Calculated properties

compound	space group	system	method	remark	result
zinc-blende GaP	F-43m	Co on Ga's site, net spin 2 μB at charge 0 and 3 μB at charge -1	DD-r2SCAN	depends on the cell's size; such values missed their lab check	emission bandwidth at 0 K for electron capture by a center of charge 0 0.11 eV; emission FWHM at 0 K for hole capture in charge state -1 0.10 eV
uncovered (110) face of molybdenum	-	surface Mo atom (bonded to 10 Mo, and to C of the adsorbate; 0.1 Å above the adsorbate-free surface's top heavy atom) beside intact adsorbed HCHO, 0.89 nm⁻² coverage	r2SCAN+rVV10	-	minimum bond distance r_min(Mo–Mo) 2.68 Å; maximum bond distance r_max(Mo–Mo) 3.16 Å; Mo–C(ads) bond length 2.45 Å
single CuInP₂S₆-type layer of CuLaP₂S₆	-	in a form with the mobile ion in the middle plane, moved towards the phosphorus, on the polar form's lattice	r2SCAN meta-GGA	not checked against measurements	total energy referenced to the polar configuration 246.11 meV per 10-atom cell
rutile tin dioxide	-	In(Sn), total magnetization (μB): 1 for q = 0, 0 for q = -1	DD-r2SCAN	such barriers missed their lab check, and real ones can be far lower	electron capture barrier E_b (classical, CCD, initial charge state q = 0) 0.38 eV
hydroxylated monoclinic ZrO₂(1̄11) surface (4.5 bridging OH/nm²)	-	C atom (bonded to 2 H, C and Zn, and to Zr of the surface) of intact adsorbed ZnEt2, 0.75 nm⁻² coverage	r2SCAN on r2SCAN+rVV10 geometries	a bond of the surface opens	C Bader charge (ground state) -0.35 e; final-state Bader charge of C, including the core-hole charge -1.17 e; change in adsorbate Bader electron population from the ground state to the core-hole state (overestimates electron transfer) 0.21
gaseous La(iPr-fmd)	-	name: (N,N'-diisopropylformamidinato)lanthanum	binary-encounter-Bethe (BEB) theory on G0W0 levels//ωB97X-D3(BJ)	not checked against measurements; a ground state's spin is unsure	total cross section for ionization by electron impact at 8 eV 5.01 Å²; total cross section for ionization by electron impact at 10 eV 7.12 Å²; total cross section for ionization by electron impact at 12 eV 8.91 Å²; total cross section for ionization by electron impact at 15 eV 12.3 Å²; total cross section for ionization by electron impact at 20 eV 18.4 Å²; total cross section for ionization by electron impact at 30 eV 26.6 Å²
reaction Al(CH3CH(CH2)CH3)(EtCp)* → Al(EtCp)* + CH3CH(CH2)CH3* on Al-terminated Ni2Al3(10-11)	-	-	rev-vdW-DF2	-	Al-C separation at the saddle point for the dissociating bond 3.68 Å; imaginary frequency of the transition state (magnitude, rigid slab) 138 cm⁻¹; zero-point vibrational energy correction to the forward reaction barrier -0.02 eV
gas-phase ligand exchange Ti(CH3)CpCl2 + Al(CH3)3 → Ti(CH3)2CpCl + Al(CH3)2Cl	-	-	CCSD(T)//ωB97X-D3(BJ)	not checked against measurements	enthalpy of reaction at 298 K 15.3 kJ/mol
amorphous In-Zn-O with In:Zn = 2:1	-	H on metal at an O vacancy holding two H (charge +2)	r2SCAN meta-GGA	such values missed their lab check, which had only other elements; a learned potential made the glass; some sites include a lasting rearrangement of the glass	²H C_Q magnitude (mean of 8 sites) 0.054 MHz; unsigned quadrupolar coupling C_Q of the ²H nucleus, lowest value among 8 sites 0.028 MHz; maximum magnitude of the ²H quadrupolar coupling constant C_Q over 8 sites 0.067 MHz; variability (1 SD) in the magnitude of the ²H QCC (C_Q) across 8 sites 0.013 MHz; ²H NQCC magnitude abs(C_Q), averaged over the 5 sites where it is bonded to 2 In 0.053 MHz; size of the quadrupole coupling C_Q of ²H, mean over the 3 sites where it's bonded to 1 In and 1 Zn 0.054 MHz
clean amorphous Al₂O₃ surface	-	C atom (bonded to 3 H and C) of intact adsorbed EtSH, 0.90 nm⁻² coverage	HSE06 ΔSCF on r2SCAN+rVV10 geometries	its lab check passed, but had no case like this; one small patch, and a learned potential made the glass; at best metastable, as a reacted form is lower	binding energy E_b of the carbon 1s level with respect to the vacuum level of the surface without adsorbates (calibrated to one measured line) 290.99 eV
amorphous mixed oxide of indium, gallium and zinc in the atomic proportions 5:1:3	-	O atom (bonded to 4 In; 2.79 Å from the defect) at an O vacancy holding two H (charge 0; as two H on metals; the missing O was bonded to 2 In and 2 Zn; nearest metals In at 2.1 Å, Zn at 2.3 Å, In at 2.4 Å, Zn at 2.6 Å and Zn at 3.7 Å)	LAK on r2SCAN geometries	such values missed their lab check; a learned potential made the glass; the sign means little, as η is near 1	nuclear quadrupole coupling constant C_Q of ¹⁷O -2.32 MHz
AlN(10-10), with one NH2 on each top Al and one H on each top N, after replacing 2.2 NH2 per nm² by Br	-	0.93 nm² cell	r2SCAN+rVV10	-	mean net atomic charge (Bader) of added Br with 1 Al neighbors -0.79 e; mean Br-Al bond length for added Br bonded to 1 Al 2.344 Å
the reaction HI* → H* + I* on Si-terminated CoSi2(111)	-	-	harmonic transition-state theory on r2SCAN+rVV10//rev-vdW-DF2	the same calculation in rev-vdW-DF2 missed its lab check on barriers; probably too high; no saddle, as the path falls straight to the products	log10 of the forward rate constant in s⁻¹ at 200 °C 13.0; log10 of the forward rate constant in s⁻¹ at 300 °C 13.1; log10 of the forward rate constant in s⁻¹ at 400 °C 13.1; log10 of the reverse rate constant in s⁻¹ at 300 °C, per site at unit coverages -1.5; log10 γ at 300 °C, γ = reaction probability per gas-surface collision -0.1
diffusion of the Si vacancy along the coincidence interface of tetragonal MoSi2(110) with two sheets of graphene	-	cell matching 4:13, misorientation 13.9°, strain on graphene 2.1%/1.8%	RPBE+D4	the same calculation in r2SCAN missed its lab check; an idealized interface	migration barrier in the easiest direction minus the bulk's, plus the segregation energy -1.73 eV
InGaZnO₄ quenched into the amorphous state at 3 K ps⁻¹	-	O atom (bonded to 3 In and 1 Zn; 3.99 Å from the defect) at an O vacancy with one H 2.4 Å away (charge -1; as H on metal; the missing O was bonded to 2 Ga and 1 Zn; the metals nearest to the vacant site are Zn at 1.4 Å, Ga at 1.4 Å, Ga at 2.0 Å, Zn at 3.4 Å and Zn at 3.7 Å)	r2SCAN meta-GGA	not checked against measurements; a learned potential made the glass; it may ionize in a larger cell; metals trap two of the electrons, and in HSE06 such forms are almost never as stable as charge +1; without the cell's charged background, about 0.2 eV higher per unit of positive charge; with the core hole its sign may differ	initial-state chemical shift of the O 1s binding energy from its mean in the defect-free film 0.30 eV; O 1s binding energy shift in the initial-state approximation, relative to the same atom without the defect -0.05 eV
cubic Y2O3	Ia-3	Zn on Y's site, on the Y site with 6 O neighbours at a mean 2.28 Å, net spin 0 μB at charge -1 and 1 μB at charge -2	DD-r2SCAN	it has rearranged away from the named sites; one charge is never the lowest (negative U); such values missed their lab check	vertical electron photoionization energy of the defect in charge state -2 2.34 eV